LAK on r²SCAN geometries predicts that a Zn atom (neighbours O at 1.96, 1.98, 2.01 and 2.02 Å; H at 1.73 Å; nearest metal Zn at 2.81 Å; 1.73 Å from the defect) at interstitial H (charge 0; as H on metal; nearest metals Zn at 1.7 Å, Zn at 1.8 Å, Ga at 2.6 Å, Ga at 3.3 Å and Zn at 3.3 Å) in low-density amorphous InGaZnO4 (5.53 g/cm³) (remark: a learned potential made the glass; this form is never the stable one in HSE06) has a s-orbital spin population in the atom's PAW sphere of -0.014 electrons, a spin-up minus spin-down p occupancy of the atom's PAW sphere of -0.010 electrons and a d spin density integrated over the atom's PAW sphere of 0.103 electrons.
HISS gives nitrogen in an interstitial position (N_i) in monoclinic HfO2 [P21/c] (total magnetization (μB): 1 for q = +2, 0 for q = +1) (remark: such values missed their lab check) a vertical transition energy for radiative electron capture, initial charge state +2 of 1.81 eV and a vertical optical transition energy for electron ionization at q = +1 of 5.95 eV.
RPBE//rev-vdW-DF2 gives the reaction Ru(EtCp)(dmpd)* + H* → Ru(dmpd)* + EtCpH* on Ru(0001) precovered with 10.1 H per nm² (1.59 nm² cell, EtCpH: 1-ethylcyclopentadiene, dmpd: 2,4-dimethylpentadienyl) (remark: the search may have missed a lower arrangement of the layer; only an estimate, as no saddle converged) an energy barrier measured from the isolated adsorbed reactants of 2.05 eV.
r²SCAN+rVV10 predicts that RuO4 adsorbed on a full inhibitor layer of butyl(dimethylamino)dimethylsilane (bound by SiMe2(nBu)(NMe2) + H* → SiC6H15* + C2H7N; 2.1 per nm²) on a-SiO2 with a surface OH coverage of 4.1 per nm² (supercell area of 1.45 nm²) (remark: one patch of a glass that a learned potential made; the slab has a lower form) has a d_min(Ru_molecule–O_surface) of 3.05 Å, an elevation of the precursor's Ru above the highest non-hydrogen atom of the undisturbed layer of -1.9 Å and a Bader charge of the adsorbate of -0.06 e.